Calculations on TiFe4Ni15 [P4/mmm, No. 123] with r²SCAN yield a volume of 11 Å³ per atom.
Calculations on Mg2FeIr5B2 [P4/mbm, No. 127] with r²SCAN yield a calculated E_g of 0.0 eV.